Calculated properties

Ti5TaAlSnO (#31), (212) surface plane | GGA-PBEsol | γ_surf 1.95 J/m^2
K5Cu10Mg2Sb4Se2F7 (#139), (001) surface plane | r²SCAN | γ_surf 0.24 J/m^2